Simulation summary

| crystal | symmetry | method | result |
|---|---|---|---|
| Mn₄Se₅S | C2/m, #12 | r²SCAN | occupation n_3d per Mn atom 5.3; centre of gravity of the occupied Mn 3d states with respect to the Fermi energy -3.62 eV; occupation n_4p per Se atom 4.7; centre of gravity of the occupied Se 4p states with respect to the Fermi energy -2.98 eV; occupation n_3p per S atom 5.0; centre of gravity of the occupied S 3p states with respect to the Fermi energy -4.09 eV |
| La₂PdAgSb₄ | P4̄m2, #115 | r2SCAN+rVV10 | occupation n_4d per Ag atom 9.8; centre of gravity of the occupied Ag 4d states with respect to the Fermi energy -5.09 eV; occupation n_5s per Sb atom 1.6; centre of gravity of the occupied Sb 5s states with respect to the Fermi energy -9.22 eV; occupation n_5p per Sb atom 3.5; centre of gravity of the occupied Sb 5p states with respect to the Fermi energy -2.57 eV |
| Y2Zn3Ge4 | Cmce | r²SCAN | occupation n_4d per Y atom 2.3; centre of gravity of the occupied Y 4d states with respect to the Fermi energy -2.83 eV; occupation n_3d per Zn atom 9.9; centre of gravity of the occupied Zn 3d states with respect to the Fermi energy -7.74 eV; occupation n_4s per Ge atom 1.6; centre of gravity of the occupied Ge 4s states with respect to the Fermi energy -8.58 eV |
| Sc₆Co₅Al | Immm, #71 | r²SCAN | occupation n_3d per Sc atom 2.0; centre of gravity of the occupied Sc 3d states with respect to the Fermi energy -1.71 eV; occupation n_3d per Co atom 7.8; centre of gravity of the occupied Co 3d states with respect to the Fermi energy -1.85 eV; occupation n_3p per Al atom 2.8; centre of gravity of the occupied Al 3p states with respect to the Fermi energy -2.13 eV |
| Y₂ZnS | Cmcm, #63 | r²SCAN | occupation n_4d per Y atom 2.3; centre of gravity of the occupied Y 4d states with respect to the Fermi energy -2.41 eV; occupation n_3d per Zn atom 9.9; centre of gravity of the occupied Zn 3d states with respect to the Fermi energy -7.23 eV; occupation n_3p per S atom 4.7; centre of gravity of the occupied S 3p states with respect to the Fermi energy -5.20 eV |
| Cu₂TiGa | F4̄3m, #216 | r²SCAN | occupation n_4p per Ga atom 2.8; centre of gravity of the occupied Ga 4p states with respect to the Fermi energy -3.59 eV |
| Sr₂Pt₄SnAs₃ | P4̄m2, #115 | r²SCAN | occupation n_5d per Pt atom 9.0; centre of gravity of the occupied Pt 5d states with respect to the Fermi energy -3.52 eV; occupation n_5s per Sn atom 1.5; centre of gravity of the occupied Sn 5s states with respect to the Fermi energy -7.70 eV; occupation n_5p per Sn atom 2.8; centre of gravity of the occupied Sn 5p states with respect to the Fermi energy -3.59 eV |
| cadmium oxide (CdO) | P6₃mc, #186 | r²SCAN | occupation n_4d per Cd atom 9.9; occupied Cd 4d band center relative to the valence band maximum -6.51 eV; occupation n_2p per O atom 5.3; occupied O 2p band center relative to the valence band maximum -1.97 eV |
| La₅Ga₄ | C2/m, #12 | r²SCAN | occupation n_5d per La atom 2.1; centre of gravity of the occupied La 5d states with respect to the Fermi energy -1.30 eV; occupation n_4f per La atom 0.1; centre of gravity of the occupied La 4f states with respect to the Fermi energy -0.86 eV; occupation n_4s per Ga atom 1.1; centre of gravity of the occupied Ga 4s states with respect to the Fermi energy -5.82 eV |
| ScPd2AgAl2 | P-3m1 | r²SCAN | occupation n_3p per Al atom 2.3; centre of gravity of the occupied Al 3p states with respect to the Fermi energy -3.32 eV |
| green phase BaTm₂CuO₅ | - | r2SCAN+U | occupation n_5p per Ba atom 5.9; occupied Ba 5p band center relative to the valence band maximum -10.91 eV; occupation n_5d per Tm atom 1.3; occupied Tm 5d band center relative to the valence band maximum -2.79 eV; occupation n_3d per Cu atom 9.2; occupied Cu 3d band center relative to the valence band maximum -3.54 eV |
| SbTe₃ | Pmmm, #47 | r2SCAN+rVV10 | occupation n_5s per Sb atom 1.8; centre of gravity of the occupied Sb 5s states with respect to the Fermi energy -9.23 eV; occupation n_5p per Sb atom 3.0; centre of gravity of the occupied Sb 5p states with respect to the Fermi energy -3.55 eV; occupation n_5s per Te atom 1.9; centre of gravity of the occupied Te 5s states with respect to the Fermi energy -11.45 eV |
| Ni₃OF₅ | P1, #1 | r2SCAN+U | occupation n_3d per Ni atom 8.1; occupied Ni 3d band center relative to the valence band maximum -2.36 eV; occupation n_2p per O atom 4.8; occupied O 2p band center relative to the valence band maximum -2.97 eV; occupation n_2p per F atom 5.7; occupied F 2p band center relative to the valence band maximum -3.73 eV |
| KInBr3 | P-3 | r2SCAN+rVV10 | occupation n_3p per K atom 6.0; occupied K 3p band center relative to the valence band maximum -12.34 eV; occupation n_5s per In atom 1.1; occupied In 5s band center relative to the valence band maximum -4.56 eV; occupation n_5p per In atom 1.5; occupation n_4p per Br atom 5.5 |
| CuTaVS₄ | Imma, #74 | r²SCAN | occupation n_3d per Cu atom 9.6; centre of gravity of the occupied Cu 3d states with respect to the Fermi energy -2.54 eV; occupation n_5d per Ta atom 3.6; occupation n_3d per V atom 3.7; centre of gravity of the occupied V 3d states with respect to the Fermi energy -1.72 eV; occupation n_3p per S atom 4.7 |
| Co₂ZrGa | P6₃/mmc, #194 | r²SCAN | occupation n_4p per Ga atom 2.6; centre of gravity of the occupied Ga 4p states with respect to the Fermi energy -2.96 eV |
| Rb₂MnP₂S₆ | P2₁/c, #14 | r2SCAN+rVV10 | occupation n_4p per Rb atom 6.0; occupied Rb 4p band center relative to the valence band maximum -10.56 eV; occupation n_3d per Mn atom 5.3; occupied Mn 3d band center relative to the valence band maximum -2.56 eV; occupation n_3p per P atom 2.9; occupation n_3p per S atom 4.7 |
| Ca₂TiPt₄Ge₃ | P4̄m2, #115 | r²SCAN | occupation n_3d per Ti atom 2.9; centre of gravity of the occupied Ti 3d states with respect to the Fermi energy -2.27 eV; occupation n_5d per Pt atom 9.0; centre of gravity of the occupied Pt 5d states with respect to the Fermi energy -4.07 eV; occupation n_4s per Ge atom 1.5; centre of gravity of the occupied Ge 4s states with respect to the Fermi energy -9.36 eV |
| GaSnI2Cl | Cmcm | r2SCAN+rVV10 | occupation n_4s per Ga atom 2.0; occupied Ga 4s band center relative to the valence band maximum -3.79 eV; occupation n_4p per Ga atom 0.9; occupation n_5s per Sn atom 2.0; occupied Sn 5s band center relative to the valence band maximum -5.48 eV; occupation n_5p per Sn atom 1.6 |
| CsAsTeO₆ | P312, #149 | r²SCAN | occupation n_5p per Cs atom 6.0; occupied Cs 5p band center relative to the valence band maximum -5.10 eV; occupation n_4s per As atom 0.7; occupied As 4s band center relative to the valence band maximum -9.05 eV; occupation n_4p per As atom 1.2; occupied As 4p band center relative to the valence band maximum -4.77 eV |
| Zr2TiNi2Pd2As4 | Pm | r²SCAN | occupation n_4d per Zr atom 3.1; centre of gravity of the occupied Zr 4d states with respect to the Fermi energy -3.02 eV; occupation n_3d per Ti atom 3.0; centre of gravity of the occupied Ti 3d states with respect to the Fermi energy -2.30 eV; occupation n_3d per Ni atom 8.9; centre of gravity of the occupied Ni 3d states with respect to the Fermi energy -2.13 eV |
| LaNi4In | F-43m | r²SCAN | occupation n_5d per La atom 2.8; centre of gravity of the occupied La 5d states with respect to the Fermi energy -2.99 eV; occupation n_4f per La atom 0.3; centre of gravity of the occupied La 4f states with respect to the Fermi energy -1.68 eV; occupation n_3d per Ni atom 8.9; centre of gravity of the occupied Ni 3d states with respect to the Fermi energy -1.69 eV |
| AlSb2S4Br | C2/m | r2SCAN+rVV10 | occupation n_3p per Al atom 1.7; occupation n_5s per Sb atom 1.9; occupied Sb 5s band center relative to the valence band maximum -8.15 eV; occupation n_5p per Sb atom 2.3; occupation n_3p per S atom 4.6; occupied S 3p band center relative to the valence band maximum -3.14 eV |
| Mg₅In₂Sn | Immm, #71 | r²SCAN | occupation n_5p per Sn atom 3.8; centre of gravity of the occupied Sn 5p states with respect to the Fermi energy -2.77 eV |
| P₂Se | Cm, #8 | r2SCAN+rVV10 | occupation n_3p per P atom 3.2; occupation n_4p per Se atom 4.2; occupied Se 4p band center relative to the valence band maximum -3.77 eV |
| Hf₃TiRh₂ | P4mm, #99 | r²SCAN | occupation n_5d per Hf atom 3.0; centre of gravity of the occupied Hf 5d states with respect to the Fermi energy -2.02 eV; occupation n_3d per Ti atom 2.8; centre of gravity of the occupied Ti 3d states with respect to the Fermi energy -1.58 eV; occupation n_4d per Rh atom 8.3; centre of gravity of the occupied Rh 4d states with respect to the Fermi energy -3.24 eV |
| NpB₂O₆ | C2, #5 | r2SCAN+rVV10 | occupation n_6d per Np atom 1.6; occupied Np 6d band center relative to the valence band maximum -3.95 eV; occupation n_5f per Np atom 3.7; occupied Np 5f band center relative to the valence band maximum -1.87 eV; occupation n_2p per B atom 1.0; occupied B 2p band center relative to the valence band maximum -5.86 eV |
| CsCuZnSe₂ | Cmme, #67 | r2SCAN+rVV10 | occupation n_4p per Se atom 5.1; occupied Se 4p band center relative to the valence band maximum -2.55 eV |
| YPd₆Ge | P4/mmm, #123 | r²SCAN | occupation n_4d per Y atom 2.0; centre of gravity of the occupied Y 4d states with respect to the Fermi energy -2.80 eV; occupation n_4d per Pd atom 9.3; centre of gravity of the occupied Pd 4d states with respect to the Fermi energy -2.78 eV; occupation n_4s per Ge atom 1.5; centre of gravity of the occupied Ge 4s states with respect to the Fermi energy -8.64 eV |
| Mg4NF5 | C2/m | r²SCAN | occupation n_2p per N atom 5.2; occupied N 2p band center relative to the valence band maximum -1.58 eV; occupation n_2p per F atom 5.8; occupied F 2p band center relative to the valence band maximum -6.50 eV |
| LaAgSn | P6̄m2, #187 | r²SCAN | occupation n_5s per Sn atom 1.4; centre of gravity of the occupied Sn 5s states with respect to the Fermi energy -7.63 eV; occupation n_5p per Sn atom 3.1; centre of gravity of the occupied Sn 5p states with respect to the Fermi energy -2.17 eV |
| CuHgSBr | Pmma, #51 | r2SCAN+rVV10 | occupation n_4p per Br atom 5.7; occupied Br 4p band center relative to the valence band maximum -3.15 eV |